A neutral vacant Ga site (Va_{Ga}) (site 3 of 4) in Ga2AlAs2Sb in No. 1 (24-atom host supercell) was studied in PBE, where its mean radial displacement of the defect's first coordination shell (positive outward) equals -0.217 angstrom and its largest displacement of a host atom equals 0.565 angstrom.
Within SevenNet-0 (machine-learned potential), Sc9B3In2Sn in No. 164 is found to have a volume per atom of 20.6 Å³ per atom.
A neutral As-on-I antisite in Cd2AsI in R3m (28-atom cell, from the pure elements) was studied in PBE (remark: doubtful: it includes the strain energy of another functional's geometry), where its formation enthalpy equals 1.08 eV.
Within PBEsol, Zr substituting for Hf in HfTi4N5 in I4/m (25% Zr) is found to have a density of electronic states g(E) within roughly 0.4 eV on either side of the Fermi level of 0.416 states/eV per atom.
Within SevenNet-l3i5 (machine-learned potential), a sheet of Mo4Se4Te3S is found to have an alloy formation energy referenced to the corresponding MoSeTe and MoSeS sheets of -3.512 meV/atom.
Within PET-OMAD-S (machine-learned potential), Li4ZnCd3As4 in No. 215 is found to have a volume per atom of 19.4 Å³ per atom.
A free-standing 2D crystal of YBr in No. 164 (3 layers thick) was studied in r2SCAN+D3(BJ), where its density of electronic states g(E) within roughly 0.2 eV on either side of the Fermi level equals 1.384 states/eV per atom.
A Hg atom occupying a Ga lattice site (Hg_{Ga}) (site 2 of 4) in Ga4TeSe2S in No. 156 (1-in-16 replacement) was studied in r2SCAN+D3(BJ), where its a equals 3.828 angstrom, its unit-cell parameter c equals 15.95 angstrom, its average distance from the dopant site to its 4 nearest neighbors equals 2.585 angstrom and its per-atom volume change ΔV/V_0 equals -0.145 %.
Mg2ZnSi3N6 in No. 8 was studied in PET-OMat-S+D3(BJ) (machine-learned potential), where its heat of formation equals -0.89 eV/atom.
Within PBE, a neutral Zr-on-Hf antisite defect (Zr_{Hf}) (next to 5 S and 1 Se) in a sheet of Hf2ZrS3Se3 (27-atom host supercell) is found to have an IP of 5.78 eV.
A neutral vacant Hf site (Va_{Hf}) in monoclinic HfO2 in No. 14 (24-atom host supercell) was studied in r2SCAN+D3(BJ), where its total magnetic moment per cell equals 4 μB and its maximum site-projected spin moment equals 0.753 μB.
Within LDA, a free-standing 2D crystal of YBiTe3 in No. 160 (1L nanosheet) is found to have a calculated bandgap energy of 1.14 eV.